Ba4Pt3Ga in Pmm2 / DFT-r2SCAN / volume 31.3 Å³/atom